Simulation summary

Formula & Functional & Remark & Phonon heat capacity C$_v$(500 K) in the harmonic approximation [J/g·K] & Phonon heat capacity C$_v$(600 K) in the harmonic approximation [J/g·K] \\
\hline
glassy Co$_{68}$Nb$_{18}$Sc$_{14}$ & r2SCAN meta-GGA & a learned potential made the glass & 0.386 & 0.389 \\